GaTeI (Pnnm) / an optimally tuned hybrid (PBE-based, with a spin-orbit correction) / calculated excess of the least direct gap over the band gap, by the optimally tuned hybrid: 0.04 eV
cubic ordered AlSb₀.₇₅As₀.₂₅ (P-43m) / an optimally tuned hybrid (PBE-based, with a spin-orbit correction) / calculated excess of the least direct gap over the band gap, by the optimally tuned hybrid: 0.17 eV
rhombohedral BaHf(BO₃)₂ (R-3c) / an optimally tuned hybrid (PBE-based, with a spin-orbit correction) / calculated excess of the least direct gap over the band gap, by the optimally tuned hybrid: 0.00 eV
triclinic ordered Hf₀.₇₅Zr₀.₂₅O₂ (P-1) / an optimally tuned hybrid (PBE-based, with a spin-orbit correction) / calculated excess of the least direct gap over the band gap, by the optimally tuned hybrid: 0.07 eV
Mg2SnSiN4 (Pc) / an optimally tuned hybrid (PBE-based, with a spin-orbit correction) / calculated excess of the least direct gap over the band gap, by the optimally tuned hybrid: 0.19 eV
tetragonal MgBe₁₂C₅N₂ (I-4m2) / an optimally tuned hybrid (PBE-based) / calculated excess of the least direct gap over the band gap, by the optimally tuned hybrid: 0.02 eV / tuned share of exact exchange at short range: 25.2 % / spread of the Wannier function that it's tuned on: 1.87 Å²
orthorhombic barium digermanate (Cmce) / an optimally tuned hybrid (PBE-based, with a spin-orbit correction) / calculated excess of the least direct gap over the band gap, by the optimally tuned hybrid: 0.00 eV
CuBS2 (I-42d) / an optimally tuned hybrid (PBE-based, with a spin-orbit correction) / calculated excess of the least direct gap over the band gap, by the optimally tuned hybrid: 0.00 eV
orthorhombic CsVO₂(SO₄) (Pbcm) / an optimally tuned hybrid (PBE-based, with a spin-orbit correction) / calculated excess of the least direct gap over the band gap, by the optimally tuned hybrid: 0.00 eV
tetragonal CsGaTe₂ (I4/mcm) / an optimally tuned hybrid (PBE-based, with a spin-orbit correction) / calculated excess of the least direct gap over the band gap, by the optimally tuned hybrid: 0.75 eV
tetragonal ScGaTeO₆ (P4₂nm) / an optimally tuned hybrid (PBE-based, with a spin-orbit correction) / calculated excess of the least direct gap over the band gap, by the optimally tuned hybrid: 0.00 eV
orthorhombic LiBe₂BO₄ (Pmn2₁) / an optimally tuned hybrid (PBE-based) / calculated excess of the least direct gap over the band gap, by the optimally tuned hybrid: 0.09 eV / tuned share of exact exchange at short range: 35.6 % / spread of the Wannier function that it's tuned on: 0.81 Å²
monoclinic LiSr₃AlSb₂Se₂ (P2₁/c) / an optimally tuned hybrid (PBE-based, with a spin-orbit correction) / calculated excess of the least direct gap over the band gap, by the optimally tuned hybrid: 0.08 eV
orthorhombic RbTaTeO₆ (Imma) / an optimally tuned hybrid (PBE-based, with a spin-orbit correction) / calculated excess of the least direct gap over the band gap, by the optimally tuned hybrid: 0.45 eV
MgZnAl4O8 (R-3m) / an optimally tuned hybrid (PBE-based, with a spin-orbit correction) / calculated excess of the least direct gap over the band gap, by the optimally tuned hybrid: 0.00 eV
orthorhombic HgZnBeTe₃ (C222₁) / an optimally tuned hybrid (PBE-based, with a spin-orbit correction) / calculated excess of the least direct gap over the band gap, by the optimally tuned hybrid: 0.00 eV
orthorhombic CdBe₄Te₅ (Cmc2₁) / an optimally tuned hybrid (PBE-based, with a spin-orbit correction) / calculated excess of the least direct gap over the band gap, by the optimally tuned hybrid: 0.32 eV
monoclinic Al₂Si₂O₇ (C2/c) / an optimally tuned hybrid (PBE-based) / calculated excess of the least direct gap over the band gap, by the optimally tuned hybrid: 0.00 eV / tuned share of exact exchange at short range: 38.2 % / spread of the Wannier function that it's tuned on: 0.81 Å²
rhombohedral SrLaAlGeO₆ (R3) / an optimally tuned hybrid (PBE-based, with a spin-orbit correction) / calculated excess of the least direct gap over the band gap, by the optimally tuned hybrid: 0.00 eV
orthorhombic BaAg₂GeS₄ (I222) / an optimally tuned hybrid (PBE-based, with a spin-orbit correction) / calculated excess of the least direct gap over the band gap, by the optimally tuned hybrid: 0.12 eV
monoclinic Al₃F₁₁ (P2₁/c) / an optimally tuned hybrid (PBE-based) / calculated excess of the least direct gap over the band gap, by the optimally tuned hybrid: 0.04 eV / tuned share of exact exchange at short range: 49.2 % / spread of the Wannier function that it's tuned on: 0.52 Å²
scheelite-type barium molybdate (I4₁/a) / an optimally tuned hybrid (PBE-based, with a spin-orbit correction) / calculated excess of the least direct gap over the band gap, by the optimally tuned hybrid: 0.00 eV
tetragonal BeSiP₂ (I-42d) / an optimally tuned hybrid (PBE-based) / calculated excess of the least direct gap over the band gap, by the optimally tuned hybrid: 0.00 eV / tuned share of exact exchange at short range: 23.7 % / spread of the Wannier function that it's tuned on: 2.99 Å²
L-SbOF (Pnma) / an optimally tuned hybrid (PBE-based, with a spin-orbit correction) / calculated excess of the least direct gap over the band gap, by the optimally tuned hybrid: 0.36 eV